At the HSE06 level, orthorhombic B4As3P in Pmn2_1 shows a lattice thermal conductivity κa at 300 K (Boltzmann transport, HSE06 hybrid functional) of 308.68 W/m·K, a lattice thermal conductivity along the b axis at 300 K from the Boltzmann transport equation with HSE06 of 283.50 W/m·K, a component of the lattice thermal conductivity tensor along c at 300 K (DFT-HSE06, BTE) of 272.31 W/m·K, a HSE06 BTE mean free path Λ50 at 50% thermal conductivity accumulation at 300 K of 655.2 nm, an isotropic average of κl at 300 K in the absence of isotopic disorder (HSE06 Boltzmann transport calculation) of 302.64 W/m·K and a 4ph share of the total scattering rate of heat-carrying phonons at 300 K (HSE06 phonon BTE) of 6.0 %. According to r2SCAN, tetragonal calcium bismuth oxide Ca3Bi2O8 in I4_1/a has an elastic shear modulus of 49 GPa and an elastic modulus (E) of 127 GPa. At the r2SCAN level, tetragonal neodymium copper oxide Nd7Cu8O16 in I4/mmm shows a formation energy from the elements of -2.17 eV per atom. At the r2SCAN level, a monoclinic SrLa4Pb2GeBi(001) slab in C2/m shows a work function of 2.81 eV. According to PBEsol, cubic zirconium mononitride has a resistivity of a square wire of width 8 nm at 300 K of 17.1 μΩ·cm. According to PBEsol, orthorhombic ordered AcMg0.5Cd1.5Al2 in C222 has a formation energy from the elements of -0.32 eV per atom. At the r2SCAN level, cubic beryllium arsenide in Ia-3 shows a formation energy from the elements of -0.14 eV per atom. At the r2SCAN level, Tl4AgGaTe4 in I222 shows a formation energy from the elements of -0.34 eV per atom. According to Boltzmann equation in PET-OMat, on a structure that the potential relaxed and DFT didn't, SmS2 in P21/c (temperature: 300) has a fractional contribution of the wave-like channel to κph at T = 300 K from the BTE using a machine-learning potential (MLP) of 5.25 %, a Γ_4ph/Γ_total of heat-carrying modes (300 K, BTE, ML potential) of 5.5 %, a thermal-conductivity-weighted median phonon mean free path at 300 K from the BTE with a machine-learning interatomic potential of 17.8 nm, a BTE-calculated a-axis lattice thermal conductivity κL at T = 300 K using a machine learning potential (MLP) of 2.41 W/m·K, a lattice thermal conductivity along the b axis at 300 K from the Boltzmann transport equation with a machine-learning potential of 2.95 W/m·K and a lattice thermal conductivity κL in the c direction at 300 K from the phonon BTE with a machine learning interatomic potential of 2.71 W/m·K. According to r2SCAN, tetragonal RuOsGa2Al2 intermetallic in P4/mmm has a density ρ of 9.70 g/cm³, a cohesive energy Ec of 5.05 eV per atom and an electronic DOS g(EF) of 0.078 per eV per atom. According to PBEsol, tetragonal scandium oxide Sc4O5 in I4/m has an atomic volume of 11.4 Å3/atom. At the r²SCAN+rVV10 level, an orthorhombic Cs3AsTe4(301) slab in Pnma (remark: perhaps lowered by a distortion) shows a γ_surf of 0.29 J m-2.